Calculations on Co4Hf4Si7 (I4/mmm) (+1% uniaxial strain along [001]) with MACE-MPA-0 (machine-learned potential) yield a ΔE vs. the undeformed cell of 1.362 meV atom⁻¹ and a uniaxial normal stress (compression negative) of 3.132 GPa. Calculations on a sheet of TiSe2 (-2% biaxial strain in its plane) with PET-OMAD-S (machine-learned potential) yield a ΔE vs. the undeformed cell of 6.028 meV atom⁻¹ and a mean in-plane 2D stress (positive = tensile) of -1.458 N/m. With MACE-MPA-0 (machine-learned potential), we obtain for Ti2CuAl3 (Cm, No. 8) ((010) in-plane biaxial strain of -1.5%) a ΔE vs. the undeformed cell of 3.313 meV atom⁻¹ and a mean biaxial stress (tension positive) of -2.380 GPa. Calculations on BaZrS2 (R-3m, No. 166) (+0.75% strain applied along the [1-100] axis) with SevenNet-l3i5 (machine-learned potential) yield a ΔE vs. the undeformed cell of 0.193 meV atom⁻¹ and a uniaxial normal stress (compression negative) of 0.353 GPa. Calculations on MoP (P-6m2) (-0.8% uniaxial strain along [0001]) with PET-OMAD-S (machine-learned potential) yield a ΔE vs. the undeformed cell of 0.717 meV atom⁻¹ and a uniaxial normal stress (compression negative) of -2.072 GPa. With rev-vdW-DF2, we obtain for GeBi2Sb2Te7 (P-3m1, No. 164) ((0001) in-plane biaxial strain of +0.5%) a ΔE vs. the undeformed cell of 0.287 meV atom⁻¹ and a mean biaxial stress (tension positive) of 0.336 GPa. Calculations on MgZnO2 (Cm) (-1% uniaxial strain along [100]) with PBE yield a ΔE vs. the undeformed cell of 0.459 meV atom⁻¹ and a uniaxial normal stress (compression negative) of -1.149 GPa. With r2SCAN, we obtain for fluorite-type cobalt disilicide (Fm-3m, No. 225) (-3% strain applied along the [111] axis) (remark: doubtful) a ΔE vs. the undeformed cell of 10.05 meV atom⁻¹. With PET-OMat-S (machine-learned potential), we obtain for Cu5NiSn2 (Pmm2, No. 25) (+2.4% [001] uniaxial strain, lateral dimensions fixed) a ΔE vs. the undeformed cell of 2.995 meV atom⁻¹ and a uniaxial normal stress (compression negative) of 2.736 GPa. With PET-OMat-S (machine-learned potential), we obtain for MnCo6Pt (P4/mmm, No. 123) (+2% [110] uniaxial strain, lateral dimensions fixed) a ΔE vs. the undeformed cell of 3.461 meV atom⁻¹ and a uniaxial normal stress (compression negative) of 4.699 GPa. Calculations on zinc-blende indium phosphide (-2% strain applied along the [110] axis) with PET-OMat-S (machine-learned potential) yield a ΔE vs. the undeformed cell of 2.815 meV atom⁻¹ and a uniaxial normal stress (compression negative) of -1.716 GPa. With PET-MAD-S 1.6 (machine-learned potential), we obtain for MgScS2I (I-4m2, No. 119) ((001) in-plane biaxial strain of +1.5%) a ΔE vs. the undeformed cell of 1.720 meV atom⁻¹ and a mean biaxial stress (tension positive) of 0.634 GPa. With r2SCAN+D3(BJ), we obtain for α-tin monoxide (P4/nmm, No. 129) ((001) in-plane biaxial strain of +2.4%) a ΔE vs. the undeformed cell of 10.67 meV atom⁻¹ and a mean biaxial stress (tension positive) of 4.213 GPa. Calculations on ferroelectric orthorhombic hafnium oxide (biaxially strained by -3.6% in the (001) plane, cell otherwise fixed) with PBEsol yield a ΔE vs. the undeformed cell of 54.32 meV atom⁻¹ and a mean biaxial stress (tension positive) of -24.25 GPa. With PET-OMAD-S (machine-learned potential), we obtain for Ti2TaMo3 (Cmmm) (+2% biaxial strain in the (001) plane) a ΔE vs. the undeformed cell of 7.413 meV atom⁻¹ and a mean biaxial stress (tension positive) of 3.841 GPa. Calculations on Mn2P2O7 (manganese pyrophosphate) (P21/c, No. 14) ((001) in-plane biaxial strain of -0.8%) with MACE-MPA-0 (machine-learned potential) (remark: not the ground state) yield a ΔE vs. the undeformed cell of 0.731 meV atom⁻¹ and a mean biaxial stress (tension positive) of -1.231 GPa. Calculations on Ba2SrTi3O9 (Amm2, No. 38) (-0.75% strain applied along the [100] axis) with MACE-MPA-0 (machine-learned potential) yield a ΔE vs. the undeformed cell of 0.442 meV atom⁻¹ and a uniaxial normal stress (compression negative) of -1.429 GPa. Calculations on a free-standing 2D crystal of PbO (lead(II) oxide) (isotropic in-plane strain of -1%) with LDA yield a ΔE vs. the undeformed cell of 1.527 meV atom⁻¹ and a mean in-plane 2D stress (positive = tensile) of -0.651 N/m. With PBEsol, we obtain for AgLaNCl (R3m, No. 160) (biaxially strained by +3% in the (0001) plane, cell otherwise fixed) a ΔE vs. the undeformed cell of 17.61 meV atom⁻¹ and a mean biaxial stress (tension positive) of 4.641 GPa. With Stillinger-Weber (force field), we obtain for Zn5S4Se (R3m) (-1% uniaxial strain along [0001]) a ΔE vs. the undeformed cell of 0.561 meV atom⁻¹ and a uniaxial normal stress (compression negative) of -0.896 GPa. Calculations on PbAlS2F (P4/mmm, No. 123) ([001]–[100] shear strain: +6.75%) with PBE+D3 yield a ΔE vs. the undeformed cell of 13.77 meV atom⁻¹ and a shear stress of 3.689 GPa. Calculations on thorianite (thorium dioxide) ((001) in-plane biaxial strain of -1%) with SevenNet-l3i5 (machine-learned potential) yield a ΔE vs. the undeformed cell of 3.700 meV atom⁻¹ and a mean biaxial stress (tension positive) of -4.051 GPa. Calculations on SrLaGaO4 (I4mm) (+1.5% biaxial strain in the (110) plane) with PBE+D3 yield a ΔE vs. the undeformed cell of 4.685 meV atom⁻¹ and a mean biaxial stress (tension positive) of 3.810 GPa. With rigid-ion Morse (force field), we obtain for SnGe2SiO8 (C2/m) (-1.5% biaxial strain in the (001) plane) a ΔE vs. the undeformed cell of 6.926 meV atom⁻¹ and a mean biaxial stress (tension positive) of -7.724 GPa. Calculations on CsPbI3 (P4/mbm) (+1% biaxial strain in the (001) plane) with PET-MAD-S 1.6+D3(BJ) (machine-learned potential) yield a ΔE vs. the undeformed cell of 0.980 meV atom⁻¹ and a mean biaxial stress (tension positive) of 0.317 GPa. Calculations on zinc-blende indium arsenide (F-43m, No. 216) ((001) in-plane biaxial strain of -0.8%) with PBE yield a ΔE vs. the undeformed cell of 0.799 meV atom⁻¹ and a mean biaxial stress (tension positive) of -0.550 GPa. With PBE, we obtain for tetragonal barium titanate ((110) in-plane biaxial strain of +3%) a ΔE vs. the undeformed cell of 15.60 meV atom⁻¹ and a mean biaxial stress (tension positive) of 6.061 GPa. Calculations on hcp ruthenium (P63/mmc, No. 194) ([0001]–[1-100] shear strain: +2.25%) with GFN1-xTB (tight binding) yield a ΔE vs. the undeformed cell of 3.007 meV atom⁻¹ and a shear stress of 3.020 GPa. With PET-OMAD-S+D3(BJ) (machine-learned potential), we obtain for Ba3AlAs3 (Cmce) (+4.5% biaxial strain in the (001) plane, other dimensions held) a ΔE vs. the undeformed cell of 34.32 meV atom⁻¹ and a mean biaxial stress (tension positive) of 3.555 GPa. With SevenNet-l3i5 (machine-learned potential), we obtain for GaB3As2Sb2 (P3m1, No. 156) (+1.6% strain applied along the [0001] axis) a ΔE vs. the undeformed cell of 2.394 meV atom⁻¹ and a uniaxial normal stress (compression negative) of 2.657 GPa. Calculations on YSc2AlN4 (P2/m, No. 10) (-4.5% strain applied along the [010] axis) with PET-OMAD-S (machine-learned potential) yield a ΔE vs. the undeformed cell of 27.59 meV atom⁻¹ and a uniaxial normal stress (compression negative) of -17.74 GPa. With SevenNet-0 (machine-learned potential), we obtain for SbFeSe3 (R3, No. 146) (+1.6% strain applied along the [11-20] axis) a ΔE vs. the undeformed cell of 0.908 meV atom⁻¹ and a uniaxial normal stress (compression negative) of 0.843 GPa.